crystal	symmetry	theory	remark	formation energy [eV/atom]
Ga5 Mg1	P-62m	PBEsol	-	-0.03
Bi1 Ga1 In1 P1	Cc	HSE06	-	-0.18
Au1 Cu1 Y2	P4/mmm	LDA	-	-0.55
Al1 In1 Se3	Cc	PBEsol	-	-0.65
Al1 O4 Ta1	Cmmm	HSE06	-	-2.99
MoPd3	Pmmn	optPBE-vdW	-	-0.07
Ag1 Ba1 Br2 I1	C2/m	r²SCAN	-	-1.67
HfTa2Nb3C6	P4/mmm	HSE06	-	-0.77
Be1 Cd1 Se2	I-42d	PBEsol	-	-0.66
La2 Rh2 Sb1	Immm	optB88-vdW	-	-0.93
Ta1 Zr1	P4/nmm	HSE06	-	0.11
Cd3 Fe1 Ir2	P4/mmm	BLYP	not the ground state; doubtful: it includes the strain energy of another functional's geometry	0.28